First-principles data

Compound & Space group & System & Method & Seebeck coefficient at room temperature and a carrier concentration of 1e+18 cm⁻³ [uV/K] & Seebeck coefficient at room temperature and a carrier concentration of 1e+19 cm⁻³ [uV/K] & Seebeck coefficient at room temperature and a carrier concentration of 1e+20 cm⁻³ [uV/K] \\
\hline
Ca2Ge7O16 & P-4b2 & electrons & HSE06+SOC & -370 & -183 & -54 \\
BaAgScF6 & P-31c & electrons & r²SCAN+SOC & -438 & -245 & -86 \\